| compound | space group | case | theory | γ_surf [J m⁻²] |
|---|---|---|---|---|
| Cr4Fe2O15(20-1) | C2 | - | r2SCAN+U+rVV10 | 0.39 |
| LaPt4Hg | P63mc | (20-21) surface | r2SCAN | 1.28 |
| Co5Ga | C2/m | (100) surface | r2SCAN | 2.25 |
| Ti2HfKN4(001) | P21/m | - | r2SCAN | 0.52 |